First-principles data

[BLYP+U+SOC] Eu2Zn4Si3Ge (space group Amm2) (remark: doubtful: it includes the strain energy of another functional's geometry): energy of mixing ΔE_mix (reference states: EuZn2Si2 and EuZn2Ge2, both in space group I4/mmm) = 2.336 meV atom⁻¹